Simulation summary

Q: What does r²SCAN give for VBe₇Sn₈Sb₁₆ (No. 1)?
A: The shear modulus is 29 GPa and the Young's modulus is 72 GPa.

Task: estimate the the study of a defect (r2SCAN, against HSE06's band edges) result for an Agᵢ center in Zn₂Ti₃O₈ (No. 186).
Answer: defect's formation energy in mid-gap, under the growth that favours it 2.02 eV and mid-gap cost of interstitial Ag from its element 2.02 eV